Calculated properties

formula	space group	system	functional	remark	result
hexagonal ZnIn2S4	P-3m1	-	HSE06 + SOC	-	undoped Seebeck coefficient (c, 600 K) -739 μV/K; undoped Seebeck coefficient (c, 900 K) -458 μV/K
Ag3BiCd2O6	C2/m	W on Bi's site, in equilibrium with the phases into which the crystal would decompose	r²SCAN with HSE06 band edges	further charges may be stable	formation energy with Fermi level in mid gap 0.37 eV
Bi3Au2	C2/c, monoclinic	197Au Mössbauer spectrum	r²SCAN+rVV10	-	quadrupole splitting (Au) -0.16 mm/s; field gradient Vzz (Au) -1.36 ×10²¹ V/m²; field gradient's asymmetry (Au) 0.75
PaMgLi2S4	I-4m2, tetragonal	-	r²SCAN	-	volume 19.8 Å³ per atom
SiO2(110) (I-42d) deposited on PbCl2(001)	-	-	r²SCAN+rVV10	-	work of separation 0.32 J/m²
AlIrNiTi	F-43m, cubic	193Ir Mössbauer spectrum	r²SCAN	-	quadrupole splitting (Ir) 0.13 mm/s; field gradient Vzz (Ir) 0.86 ×10²¹ V/m²; field gradient's asymmetry (Ir) 0.00
CrBaS3	P6_3/mmc, hexagonal	-	r²SCAN + SOC	-	orbital moments (spins along c, Cr) -0.016 μB
Au2Cu4Pt	I4/mmm, tetragonal	-	r²SCAN	-	field gradient Vzz (Pt) 8.73 ×10²¹ V/m²; field gradient's asymmetry (Pt) 0.00